Calculated properties

G0W0@ωB97X-D3(BJ)//ωB97X-D3(BJ) run on gaseous Hf(MeCp)Me, name: methyl(methylcyclopentadienyl)hafnium (remark: not checked against measurements; spin-contaminated) finished: ionization energy of occupied level 1, counted from the highest, degenerate levels grouped = 6.1 eV, ionization energy of occupied level 2, counted from the highest, degenerate levels grouped = 9.0 eV, ionization energy of occupied level 3, counted from the highest, degenerate levels grouped = 9.2 eV, ionization energy of occupied level 4, counted from the highest, degenerate levels grouped = 12.7 eV, ionization energy of occupied level 5, counted from the highest, degenerate levels grouped = 13.0 eV, ionization energy of occupied level 6, counted from the highest, degenerate levels grouped = 13.0 eV